crystal; functional; remark; Ir–P distance in the transition state, breaking bond [Å]; transition-state imaginary-mode wavenumber with immobile slab atoms, sign dropped [1/cm]; Q_ads^TS (Bader, net) [e]; ZPE(TS) − ZPE(reactant state) [eV]
Ir(PF₃)₃* fragmentation step giving Ir(PF₃)₂* + PF₃* on an IrAl(110) slab with an Al/Ir mixed termination; rev-vdW-DF2; a lower path, on which other bonds change too, may exist; 3.40; 28; -0.98; -0.04